With LDA, we obtain for neutral hydrogen at an interstitial site (H(i)) in Sn2Si3 [Cm] (30-atom cell, Si-rich growth conditions) (remark: doubtful: it includes the strain energy of another functional's geometry) a formation enthalpy of 0.8 eV.

With rVV10, we obtain for a 2D slab of MgTeMoO6 [P21212] (layer count 2) a cleavage energy of 0.6 J m-2.